First-principles data

With TASK, we obtain for orthorhombic MgSiN2 (Pna21) a calculated TASK lowest direct band gap minus fundamental band gap of 0.40 eV.